| Formula | Space group | Functional | Result |
|---|---|---|---|
| C8H24N7Ta | C2/m | r2SCAN+rVV10 | electrons per atom (filled shells, H 1s) 0.7; band centre from the valence band top (filled shells, H 1s) -5.79 eV |
| CaAu2Ge | Cmcm | r²SCAN | electrons per atom (filled shells, Au 5d) 9.7; band centre from the Fermi level (filled shells, Au 5d) -4.85 eV; electrons per atom (filled shells, Ge 4s) 1.7; band centre from the Fermi level (filled shells, Ge 4s) -8.66 eV; electrons per atom (filled shells, Ge 4p) 3.4; band centre from the Fermi level (filled shells, Ge 4p) -3.40 eV |
| Ba2SrO3 | Immm | r²SCAN | electrons per atom (filled shells, Ba 5p) 5.9; band centre from the valence band top (filled shells, Ba 5p) -11.00 eV; electrons per atom (filled shells, O 2p) 5.4; band centre from the valence band top (filled shells, O 2p) -1.00 eV |
| Sc4Mg5In | C2/m | r²SCAN | electrons per atom (filled shells, Sc 3d) 2.1; band centre from the Fermi level (filled shells, Sc 3d) -1.09 eV; electrons per atom (filled shells, In 5s) 1.4; band centre from the Fermi level (filled shells, In 5s) -5.84 eV; electrons per atom (filled shells, In 5p) 3.3; band centre from the Fermi level (filled shells, In 5p) -2.20 eV |